## orthorhombic AlNa₃Te₃ (Cmce)
r2SCAN+rVV10 results
static permittivity that screens a point charge: 8.2

## orthorhombic Ga₃Be₄Ge₂As₃Te₄ (P222₁)
r2SCAN+rVV10 results
static permittivity that screens a point charge: 11.4

## tetragonal Ga₂MgSiAs₄ (I4̄2m)
r2SCAN+rVV10 results
static permittivity that screens a point charge: 12.3

## monoclinic ReTl₃O₅ (P2₁)
r2SCAN results
static permittivity that screens a point charge: 11.0

## rhombohedral Bi₂CaS₄ (R3̄m)
r2SCAN+rVV10 results
static permittivity that screens a point charge: 28.4

## orthorhombic HfCuKS₃ (Cmcm)
r2SCAN+rVV10 results
static permittivity that screens a point charge: 21.3

## monoclinic Bi₃SbTe₆ (P2₁/m)
r2SCAN+rVV10 results
static permittivity that screens a point charge: 55.1

## monoclinic BiSb₃S₆ (P2₁/m)
r2SCAN+rVV10 results
static permittivity that screens a point charge: 57.2